Calculated properties

r2SCAN on HSE06 geometries predicts that the Vac_N-Be_B complex in hexagonal BN (at the measured lattice, charge -1, spin 1/2, about C2v symmetry, nucleus: N with 3 B at 1.46 to 1.52 Å, 1.52 Å from the atom with the most spin, mean of 2 alike) (remark: in a test radical the isotropic part was over 25% off the all-electron value) has an isotropic part of the nitrogen-14 hyperfine tensor of -1.49 MHz and a dipolar hyperfine coupling T of ¹⁴N (A∥ = A_iso + 2T) of 0.51 MHz.
HISS + transition-state theory with a kT/h prefactor predicts that a Si dangling bond back-bonded to three C atoms near the Al₂O₃/4H-SiC(0001) interface (0.8 Å into the 4H-SiC from interface 1, the Si face, (0001), of 4H-SiC against Al2O3, total charge 0, reaction: Si-H → H in one of that atom's back bonds) (remark: one path at one site in one model; the same calculation in HSE06 missed its lab check) has a log10 of the zero-point-energy-corrected forward reaction frequency in Hz (s⁻¹) at 125 °C of -31.9, a log10 of the zero-point-energy-corrected forward reaction frequency in Hz (s⁻¹) at 400 °C of -13.4, a log10 of the reverse-reaction rate per second with zero-point vibrational energy correction, 125 °C of 11.0 and a log10 of the reverse-reaction rate per second with zero-point vibrational energy correction, 400 °C of 12.0.
HSE06 predicts that the Cuᵢ-C_O complex in quartz (SiO₂) (space group P3₂21) (charge +2, spin 1/2, about C1 symmetry, nucleus: O with 2 Si at 1.58 to 1.64 Å, 2.81 Å from the atom with the most spin) (remark: may be spin-contaminated) has a p-projected spin magnetization within the atom's PAW sphere of 0.032 electrons.
r2SCAN predicts that Mo interstitial at the perfect screw (0°) dislocation in Si (space group Fd-3m) (Burgers vector 1/2⟨110⟩, line along ⟨110⟩, core structure: glide set, reconstructed with a double period, one defect per 15.4 Å of line) (remark: this method missed its lab check) has a defect–dislocation interaction energy at defect charge q = 0, with attraction counted as positive of 0.70 eV.
B3LYP-D4/C-PCM predicts that the third transition state in the aqueous cleavage of the Si-O bond of Si(NH2)(OH)2-OSiH3 (a cluster model of silicon oxynitride) by H3PO4 with H3O⁺ (3 further explicit waters, etchant at 1 mol/L, its parts already together, associative path; at this point: H transfer) has a Si-O bond distance (bond to the leaving group) of 1.706 angstrom and an absolute value of the imaginary frequency of 270 cm-1.
r2SCAN gives germanium-doped c-BN (F-43m) (Ge on 3.12% of B sites, 2.7×10²¹ Ge atoms per cm³) (periodic array of neutral dopants, at the undoped r2SCAN lattice, site symmetry -43m) (remark: not checked against measurements) an average distance from Ge to its nearest neighbors of 1.758 angstrom, a shift of Ge away from its nominal lattice site of 0.00 angstrom and a mean nearest-neighbour distance at the substitution site in the pristine host of 1.563 angstrom.
TASK on r2SCAN geometries predicts that Si₃Ge:Te (P-4m2, [Te] = 3.8×10²⁰ cm⁻³, 1.04% of Si sites) (ordered alloy, periodic array of neutral dopants, site beside 2 Si and 2 Ge, at the undoped r2SCAN lattice, site symmetry mm2, no spin-orbit coupling) (remark: not checked against measurements; another form is close in energy, and other methods may prefer it; one dopant per cell can't show mixed charge states) has a free-electron count per dopant of 2.
harmonic transition-state theory on rev-vdW-DF2 gives CH₃CH₂OH* dissociation into CH₃CH₂O* + H* on the Ru(0001) surface at an acac coverage of 2.5 nm⁻² (1.59 nm² cell, acac: acetylacetonate) (remark: this method missed its lab check on clean surfaces' barriers; the barrier may be too high, as the path starts above the reactants' lowest state; any barrier to entering the layer is left out) a log10(reaction probability per collision from the gas) at 300 °C, site blocking by the layer ignored of -3.5.
r2SCAN+rVV10 gives W(NtBu)2(NMe2)2 adsorbed on bare Pd(111) (coverage 0.61 per nm², intact) a surface deformation energy of 0.31 eV, a ΔE_def of the adsorbate of 1.52 eV, an E_int between the deformed adsorbate and surface of -5.22 eV and an E_ads,nl (nonlocal dispersion part of the adsorption energy) of -1.54 eV.
PBEsol gives Mo substituting for Ru at the coincidence interface of RuAl(110) with O-terminated α-quartz SiO2(0001) (one solute atom per 1.26 nm², matched at 10:6 surface cells, rotated by 0°, SiO2 strained by 1.1% and -1%) (remark: not checked against measurements; an idealized interface, with no sites tried inside the SiO2; the partner has distorted; the interface was relaxed in a higher electronic state) a solute binding energy at the most stable site relative to a substitutional site in bulk RuAl, negative if bound of -2.14 eV.
LC-ωPBE-D3(BJ)/SMD//B3LYP-D4 predicts that the H₃O⁺-promoted hydrolysis of the Si–N bond of the Si3N4 model cluster Si(NH₂)₃-NH₂ in water (4 further explicit waters, etchant at 1 mol/L, associative path) (remark: this method missed its lab check) has a complexation free energy at 25 °C (reactant complex minus separated reactants) of -31.5 kJ/mol, a G_rel of the 1st TS (forming Si–O bond, 25 °C, zero at separated reactants) of -10.7 kJ/mol, a Gibbs free energy of the second intermediate (adduct) relative to the separated reactants at 25 °C of -18.9 kJ/mol, a relative free energy ΔG of the adduct INT3 at 25 °C with the separated reactants as reference of -97.3 kJ/mol, a ΔG_IM4 relative to the sum of the isolated reactants (adduct, T = 25 °C) of -99.1 kJ/mol and a ΔG_TS4 relative to the sum of the isolated reactants (Si-N scission, T = 25 °C) of -57.8 kJ/mol.
DD-PBE0 on HSE06 geometries gives the Mn_Ga-As_N complex in wurtzite GaN (charge +2, spin 1, about C3v symmetry, nucleus: Ga with 4 N at 1.94 to 1.98 Å, 4.75 Å from the atom with the most spin) (remark: the isotropic part lacks core polarization) a ⁶⁹Ga isotropic hyperfine coupling of 1.67 MHz and a dipolar hyperfine coupling T(⁶⁹Ga) (A∥ = A_iso + 2T) of 0.43 MHz.
B3LYP-D4/C-PCM with no outer waters predicts that [Y(C₆H₄O₂)(OH)(H₂O)₅] in aqueous solution (dodecahedral, singlet, ligand bound by 2 phenolic O; ligand, in any protonation state: catecholate) has a shortest bond length from Y to the ligand's phenolic O of 2.250 Å, a longest bond length from Y to the ligand's phenolic O of 2.271 Å, a length of the Y–O(H) bond of 2.245 angstrom, a r_min(Y–O_water) of 2.476 angstrom and a maximum Y–O(water) bond length of 2.637 angstrom.
RPBE//r2SCAN+rVV10 predicts that the reaction O-ZnCl* + H2O → O-Zn(OH)* + HCl (co-reactant's ligand exchange; following O-H* + ZnCl2 → O-ZnCl* + HCl; the grafted Zn is bonded to one O and one OH of the surface) on hydroxylated rutile SnO₂(110) with 4.7 terminal OH and 4.7 μ-OH per nm² (1.29 nm² cell) (remark: r2SCAN+rVV10 missed its lab check on barriers; a lower path may exist; no saddle was found; other bonds change too; sensitive to the slab's thickness) has an activation energy from the adsorbed state of 1.51 eV.
HSE06-D3//r2SCAN+rVV10 gives Ta(NMe2)5 adsorbed on bare β-Si3N4(0001) (coverage 0.67 per nm², reacted: split into TaC8H23N4 (on N and Si), H (on N) and C2H6N (on Si), 1 Ta-N and 1 C-H bonds opened) (remark: not checked against measurements; the surface is metastable, as it has a lower form; other products may be lower) an E_ads for reactive adsorption from the gas phase (negative if exothermic) of -6.14 eV.
r2SCAN gives amorphous Zr₄₁Si₁₁N₄₈ with one Zr atom replaced by Na (mean over sites) (remark: not checked against measurements; a learned potential made the glass; other atoms move most in some hops; some hops don't start from their lowest state; sites were chosen for an easy hop of the host's atom) a jump barrier into an adjacent zirconium vacancy of 0.42 eV.